First-principles data

Compound & System & Method & Remark & Bottleneck energy of the easiest permeation path through the glass, relative to the permeant in vacuum [eV] & Activation energy for diffusion, from the most stable site to the top of the easiest path through the glass [eV] \\
\hline
amorphous As2Se3 & one HF molecule, at one cell's bottleneck, centred 2.06 Å from the nearest atom of the undisturbed glass, closest contact H to Se 2.03 Å & r2SCAN on r2SCAN+rVV10 geometries & not checked against measurements; a learned potential made the glass; a lower path may be missing & 0.45 & 0.82 \\
glassy GeSe$_2$ & one He atom, at the migration bottleneck of one glass model, centred 2.46 Å from the nearest atom before gas insertion, tightest contact 2.82 Å from guest He to host Se & PBE0-D3(BJ) on r2SCAN+rVV10 geometries & not checked against measurements; a learned potential made the glass & 0.18 & 0.21 \\